First-principles data

- intermetallic Lu<sub>2</sub>RhSn<sub>6</sub> in Cmmm: r2SCAN net magnetic moment 0.00 μB/atom
- Li<sub>3</sub>TaO<sub>4</sub> (trilithium tantalate) in C2/m: r2SCAN electronic permittivity by r2SCAN 3.79
- intermetallic Y<sub>3</sub>Al in Pm-3m, wavelength: 633, thickness: 10: PBEsol mean absorption of a small sphere in water from 700 to 1350 nm 3.4 μm² per μm³, mean ε2 of the transitions between bands from 800 to 2500 nm 34.7
- RbC<sub>4</sub>N<sub>3</sub> in P-1: r2SCAN net magnetic moment 0.00 μB/atom
- BiO(HCO<sub>2</sub>) in Cmme: r2SCAN formation energy -1.03 eV/atom
- yavapaiite-type BaSn(PO<sub>4</sub>)<sub>2</sub>: HSE06 theoretical band gap 5.94 eV; vs experiment: optical gap = 3.65 eV (UV absorption edge, UV-Vis absorption)
- intermetallic CsPd<sub>4</sub>Bi<sub>5</sub> in P-6m2: r2SCAN+rVV10, from the Fermi surface mean plasma frequency 3.74 eV
- NiCo<sub>2</sub>TeO<sub>6</sub> in R3: r2SCAN+U net magnetic moment 0.00 μB/atom